Computed values

Formula & Symmetry & Case & Theory & Remark & Result & experiment \\
\hline
(110)-oriented cubic NbO surface & Pm-3m & film thickness 16.8 Å & GGA-PBE & - & vacuum work function 3.28 eV & - \\
monoclinic MgAl4HfN6 & Cm & - & HSE & - & calculated band-gap energy 4.91 eV & - \\
CuAuSn & I4/mmm & (001) surface, 6.4 Å film & DFT-LDA & - & vacuum work function 4.61 eV & - \\
cubic LiPd2Sn & Fm-3m & point defect V_Pd^{×}, supercell size: 32 atoms, reference: pure elements & r²SCAN & - & defect formation energy 0.85 eV & - \\
tungstenite (WS2) & P63/mmc & point defect V_S^{×}, 24-site supercell, μ_S at the S-rich limit & PET-OMat-S (machine-learned potential) & doubtful: it includes the strain energy of another functional's geometry & defect formation energy 2.99 eV & - \\
Zn2SSe & R3m & (11-20) surface, 7.8 Å film & RPBE & - & electron affinity χ 3.41 eV & - \\
(001)-oriented monoclinic InGaO3 surface & - & film thickness 5.9 Å & rev-vdW-DF2 & - & calculated direct gap Eg,dir 0.766 eV & bulk InGaO3 (β-Ga2O3 type, C2/m): band gap = 3.3 eV (approximate) \\
SnGe3S2Se6 & - & freestanding sheet & GGA-PBEsol & - & E_form -0.19 eV per atom & - \\
HfZrSi2O8 & P2 & - & SevenNet-0 (machine-learned potential) & - & E_form -2.90 eV per atom & - \\
SrCu2As2 & I4/mmm & Li substituting for Cu, 1 in 10 & r²SCAN & - & substitution energy E_sub -1.05 eV & - \\
monoclinic Cd8SeSTe6 & Cm & - & r²SCAN+D4 & doubtful: it includes the strain energy of another functional's geometry & E_form -0.59 eV per atom & - \\
(100)-oriented orthorhombic SnGe4Si surface & Imm2 & H-terminated 8.2 Å slab & GGA-PBE & doubtful: it includes the strain energy of another functional's geometry & surface energy referenced to the bulk and molecular H2 0.319 J/m^2 & - \\